HSE06 on r²SCAN geometries run on amorphous Ga-Zn oxide (Ga:Zn = 2:1), Zn atom (bonded to 4 O; 3.35 Å from the defect) at an O vacancy (charge +2; the missing O was bonded to 2 Ga and 1 Zn; nearest metals Ga at 2.1 Å, Zn at 2.1 Å, Ga at 2.5 Å, Zn at 2.8 Å and Ga at 3.1 Å) (remark: such values missed their lab check; a learned potential made the glass; includes a lasting rearrangement of the glass) finished: ⁶⁷Zn quadrupole coupling constant (C_Q) = -21.6 MHz
DFT-r2SCAN run on a-InGaZnO (In:Ga:Zn = 2:3:1), Zn atom (bonded to 4 O at 1.90 to 2.14 Å), pristine, quenched model 5 (remark: such values missed their lab check; a learned potential made the glass) finished: ⁶⁷Zn quadrupole coupling constant (C_Q) = -32.5 MHz, EFG asymmetry parameter η = 0.24
HSE06 on r²SCAN geometries run on a-InGaZnO (In:Ga:Zn = 1:3:6), Zn atom (bonded to 3 O and 1 H; to 5 O without the defect; 1.67 Å from the defect) at an O vacancy holding one H (charge -1; as H on metal; the missing O was bonded to 1 Ga and 3 Zn; nearest metals Zn at 1.7 Å, Ga at 1.8 Å, Zn at 2.1 Å, Zn at 2.1 Å and Ga at 3.4 Å) (remark: such values missed their lab check; a learned potential made the glass; it may ionize in a larger cell; metals trap two of the electrons, and in HSE06 such forms are almost never as stable as charge +1) finished: ⁶⁷Zn quadrupole coupling constant (C_Q) = 17.3 MHz
LAK on r²SCAN geometries run on amorphous In-Zn oxide (In:Zn = 1:2), Zn atom (bonded to 4 O; 1.89 Å from the defect) at an O vacancy (charge +2; the missing O was bonded to 2 In and 2 Zn; nearest metals Zn at 1.9 Å, In at 1.9 Å, Zn at 2.0 Å, In at 2.5 Å and Zn at 3.0 Å) (remark: such values missed their lab check; a learned potential made the glass) finished: ⁶⁷Zn quadrupole coupling constant (C_Q) = -18.8 MHz
LAK on r²SCAN geometries run on a-InGaZnO (In:Ga:Zn = 2:1:3), Zn atom (bonded to 4 O; 3.67 Å from the defect) at an O vacancy holding one H (charge -1; as H on metal; the missing O was bonded to 3 In and 1 Zn; nearest metals In at 2.0 Å, In at 2.1 Å, Zn at 2.4 Å, Zn at 3.2 Å and Zn at 3.2 Å) (remark: such values missed their lab check; a learned potential made the glass; it may ionize in a larger cell; metals trap two of the electrons, and in HSE06 such forms are almost never as stable as charge +1; includes a lasting rearrangement of the glass) finished: ⁶⁷Zn quadrupole coupling constant (C_Q) = -22.2 MHz
HSE06 on r²SCAN geometries run on a-InGaZnO (In:Ga:Zn = 1:1:4), Zn atom (bonded to 5 O; 3.86 Å from the defect) at an O vacancy holding one H (charge +1; as H on metal; the missing O was bonded to 2 In and 2 Zn; nearest metals In at 1.9 Å, Zn at 2.0 Å, Zn at 2.2 Å, In at 3.0 Å and Ga at 3.0 Å) (remark: such values missed their lab check; a learned potential made the glass) finished: ⁶⁷Zn quadrupole coupling constant (C_Q) = -31.3 MHz
DFT-r2SCAN run on a-InGaZnO (In:Ga:Zn = 1:4:1), Zn atom (bonded to 5 O; to 4 O without the defect; 3.10 Å from the defect) at interstitial H (charge +1; as a hydroxyl; nearest metals Ga at 2.4 Å, In at 2.7 Å, Ga at 3.0 Å, Zn at 3.1 Å and Ga at 3.4 Å) (remark: such values missed their lab check; a learned potential made the glass; the sign means little, as η is near 1) finished: ⁶⁷Zn quadrupole coupling constant (C_Q) = 29.1 MHz, EFG asymmetry parameter η = 0.90
HSE06 on r²SCAN geometries run on amorphous In-Zn-O with In:Zn = 1:1, Zn atom (bonded to 5 O; 2.54 Å from the defect) at interstitial H (charge +1; as a hydroxyl; nearest metals Zn at 2.5 Å, Zn at 2.5 Å, Zn at 2.5 Å, In at 2.7 Å and In at 2.8 Å) (remark: such values missed their lab check; a learned potential made the glass; includes a lasting rearrangement of the glass) finished: ⁶⁷Zn quadrupole coupling constant (C_Q) = -22.6 MHz
HSE06 on r²SCAN geometries run on amorphous Ga-Zn oxide (Ga:Zn = 1:2), Zn atom (bonded to 5 O at 1.99 to 2.23 Å), defect-free, quenched sample 4 (remark: such values missed their lab check; a learned potential made the glass) finished: ⁶⁷Zn quadrupole coupling constant (C_Q) = 16.2 MHz
DFT-r2SCAN run on amorphous In-Zn-O with In:Zn = 1:5, Zn atom (bonded to 4 O; 2.97 Å from the defect) at interstitial H (charge +1; as a hydroxyl; nearest metals Zn at 2.3 Å, Zn at 2.4 Å, Zn at 2.8 Å, Zn at 2.8 Å and Zn at 2.8 Å) (remark: such values missed their lab check; a learned potential made the glass) finished: ⁶⁷Zn quadrupole coupling constant (C_Q) = 12.3 MHz, EFG asymmetry parameter η = 0.88
LAK on r²SCAN geometries run on am-InGaZnO₄, Zn atom (bonded to 5 O; 3.68 Å from the defect) at an O vacancy with one H 2.4 Å away (charge -1; as H on metal; the missing O was bonded to 3 In and 1 Ga; the metals nearest to the vacant site are Ga at 1.4 Å, In at 1.9 Å, In at 2.1 Å, In at 2.5 Å and Ga at 3.4 Å) (remark: such values missed their lab check; a learned potential made the glass; it may ionize in a larger cell; metals trap two of the electrons, and in HSE06 such forms are almost never as stable as charge +1) finished: ⁶⁷Zn quadrupole coupling constant (C_Q) = 29.0 MHz
LAK on r²SCAN geometries run on a-InGaZnO (In:Ga:Zn = 3:1:1), Zn atom (bonded to 4 O; 2.25 Å from the defect) at interstitial H (charge +1; as a hydroxyl; nearest metals Zn at 2.2 Å, In at 2.4 Å, In at 2.6 Å, Ga at 2.6 Å and In at 2.9 Å) (remark: such values missed their lab check; a learned potential made the glass) finished: ⁶⁷Zn quadrupole coupling constant (C_Q) = 21.8 MHz
HSE06 on r²SCAN geometries run on a-InGaZnO (In:Ga:Zn = 2:1:2), Zn atom (bonded to 4 O; 3.86 Å from the defect) at an O vacancy with one H 2.2 Å away (charge -1; as H on metal; the missing O was bonded to 3 In and 1 Ga; the metals nearest to the vacant site are Ga at 1.6 Å, In at 2.2 Å, In at 2.5 Å, In at 2.5 Å and Ga at 3.4 Å) (remark: such values missed their lab check; a learned potential made the glass; it may ionize in a larger cell; metals trap two of the electrons, and in HSE06 such forms are almost never as stable as charge +1) finished: ⁶⁷Zn quadrupole coupling constant (C_Q) = 22.2 MHz
HSE06 on r²SCAN geometries run on amorphous In-Zn-O with In:Zn = 2:1, Zn atom (bonded to 4 O; 3.78 Å from the defect) (the lower in coupling of 2 such) at an O vacancy (charge +2; the missing O was bonded to 3 In; nearest metals In at 2.0 Å, In at 2.3 Å, Zn at 3.3 Å, In at 3.3 Å and In at 3.6 Å) (remark: such values missed their lab check; a learned potential made the glass; the structure isn't a minimum in HSE06; includes a lasting rearrangement of the glass) finished: ⁶⁷Zn quadrupole coupling constant (C_Q) = -26.5 MHz
DFT-r2SCAN run on a-InGaZnO (In:Ga:Zn = 1:2:1), Zn atom (bonded to 4 O; 3.53 Å from the defect) at an O vacancy holding one H (charge +1; as H on metal; the missing O was bonded to 1 In, 1 Ga and 1 Zn; nearest metals Ga at 1.8 Å, Zn at 2.3 Å, In at 2.6 Å, Ga at 3.2 Å and Zn at 3.3 Å) (remark: such values missed their lab check; a learned potential made the glass) finished: ⁶⁷Zn quadrupole coupling constant (C_Q) = 23.3 MHz, EFG asymmetry parameter η = 0.22
DFT-r2SCAN run on amorphous Ga-Zn-O with Ga:Zn = 1:5, Zn atom (bonded to 4 O at 1.92 to 2.07 Å) (the higher in coupling of 2 such), pristine, quenched model 5 (remark: such values missed their lab check; a learned potential made the glass) finished: ⁶⁷Zn quadrupole coupling constant (C_Q) = 32.0 MHz, EFG asymmetry parameter η = 0.16
LAK on r²SCAN geometries run on amorphous In-Zn-O with In:Zn = 1:3, Zn atom (bonded to 3 O; to 4 O without the defect; 1.77 Å from the defect) at an O vacancy (charge 0; the missing O was bonded to 4 Zn; nearest metals Zn at 1.6 Å, Zn at 1.8 Å, Zn at 1.9 Å, Zn at 2.1 Å and Zn at 3.5 Å) (remark: such values missed their lab check; a learned potential made the glass) finished: ⁶⁷Zn quadrupole coupling constant (C_Q) = 12.7 MHz
HSE06 on r²SCAN geometries run on a-InGaZnO (In:Ga:Zn = 3:2:1), Zn atom (bonded to 4 O at 1.89 to 2.11 Å), pristine, quenched model 8 (remark: such values missed their lab check; a learned potential made the glass) finished: ⁶⁷Zn quadrupole coupling constant (C_Q) = -28.3 MHz
LAK on r²SCAN geometries run on amorphous In-Ga-Zn oxide (In:Ga:Zn = 5:1:3), Zn atom (bonded to 5 O; 3.18 Å from the defect) at interstitial H (charge -1; as H on metal; nearest metals In at 1.8 Å, In at 1.9 Å, Zn at 2.8 Å, Ga at 2.9 Å and Zn at 3.2 Å) (remark: such values missed their lab check; a learned potential made the glass; usually not the lowest form at this charge) finished: ⁶⁷Zn quadrupole coupling constant (C_Q) = -16.4 MHz
DFT-r2SCAN run on amorphous Ga-Zn-O with Ga:Zn = 1:1, Zn atom (bonded to 4 O at 1.88 to 2.13 Å), pristine, quenched model 5 (remark: such values missed their lab check; a learned potential made the glass) finished: ⁶⁷Zn quadrupole coupling constant (C_Q) = 30.8 MHz, EFG asymmetry parameter η = 0.72
DFT-r2SCAN run on a-InGaZnO (In:Ga:Zn = 2:1:1), Zn atom (with a share of the trapped electrons; neighbours O at 1.94, 1.95 and 2.20 Å; nearest metal In at 2.61 Å; 4.12 Å from the defect) at interstitial H (charge -1; as a hydroxyl; nearest metals Ga at 2.4 Å, In at 2.5 Å, Ga at 2.7 Å, Zn at 2.7 Å and In at 2.7 Å) (remark: such values missed their lab check; a learned potential made the glass; metals trap two of the electrons, and in HSE06 such forms are almost never as stable as charge +1; includes a lasting rearrangement of the glass; the sign means little, as η is near 1) finished: ⁶⁷Zn quadrupole coupling constant (C_Q) = -23.2 MHz, EFG asymmetry parameter η = 1
LAK on r²SCAN geometries run on a-InGaZnO (In:Ga:Zn = 3:1:2), Zn atom (bonded to 4 O; 2.83 Å from the defect) at an O vacancy with one H 3.6 Å away (charge -1; as H on metal; the missing O was bonded to 3 In and 1 Ga; the metals nearest to the vacant site are Zn at 1.5 Å, Ga at 1.6 Å, In at 2.5 Å, Zn at 2.8 Å and Zn at 3.5 Å) (remark: such values missed their lab check; a learned potential made the glass; it may ionize in a larger cell; metals trap two of the electrons, and in HSE06 such forms are almost never as stable as charge +1) finished: ⁶⁷Zn quadrupole coupling constant (C_Q) = 14.4 MHz
HSE06 on r²SCAN geometries run on amorphous In-Ga-Zn oxide (In:Ga:Zn = 4:1:1), Zn atom (bonded to 4 O at 1.91 to 2.08 Å), defect-free, quenched sample 5 (remark: such values missed their lab check; a learned potential made the glass) finished: ⁶⁷Zn quadrupole coupling constant (C_Q) = 23.6 MHz
DFT-r2SCAN run on amorphous In-Zn-O with In:Zn = 5:1, Zn atom (bonded to 4 O; 2.25 Å from the defect) at interstitial H (charge -1; as H on metal; nearest metals In at 1.8 Å, In at 1.9 Å, Zn at 2.2 Å, Zn at 3.5 Å and In at 3.5 Å) (remark: such values missed their lab check; a learned potential made the glass; usually not the lowest form at this charge) finished: ⁶⁷Zn quadrupole coupling constant (C_Q) = 21.3 MHz, EFG asymmetry parameter η = 0.39
DFT-r2SCAN run on a-InGaZnO (In:Ga:Zn = 10:1:1), Zn atom (bonded to 5 O; 3.07 Å from the defect) at interstitial H (charge +1; as a hydroxyl; nearest metals In at 2.7 Å, In at 2.7 Å, In at 2.9 Å, Zn at 3.1 Å and In at 3.1 Å) (remark: such values missed their lab check; a learned potential made the glass) finished: ⁶⁷Zn quadrupole coupling constant (C_Q) = -28.7 MHz, EFG asymmetry parameter η = 0.42